Within LAK on r2SCAN geometries, an H atom (of a hydroxyl; nearest O at 0.972 and 2.10 Å; its O has Zn at 2.04 Å (which has 5 O), In at 2.22 Å (6 O)) at interstitial H (charge +1; as a hydroxyl; nearest metals Zn at 2.5 Å, Ga at 2.6 Å, In at 2.6 Å, Zn at 2.9 Å and In at 3.1 Å) in InGaZnO₄ quenched into the amorphous state at 270 K ps⁻¹ (remark: such values missed their lab check, which had only other elements; a learned potential made the glass) is found to have a quadrupole coupling C_Q of ²H of 0.279 MHz and a field-gradient asymmetry η of 0.04.